Computed values

Formula & Space group & Functional & Lowest optical phonon at the zone centre (negative if imaginary) [cm⁻¹] \\
\hline
monoclinic Al$_4$GeO$_8$ & C2/m, No. 12 & SevenNet-l3i5+D3(BJ) (machine-learned potential) & 162.3 \\